Calculated properties

uncovered (111) face of aluminum, surface Al atom (bonded to 9 Al, and to Cl of the adsorbate; 0.2 Å above the adsorbate-free surface's top heavy atom) beside the adsorbed product of the step AlCl3 → AlCl2* + Cl*, θ = 0.91 nm⁻² / r2SCAN+rVV10 (remark: the product may have lower forms) / shortest bond length Al-Al: 2.80 Å / longest bond length Al-Al: 2.97 Å / bond length Al-Cl (to the adsorbate): 2.53 Å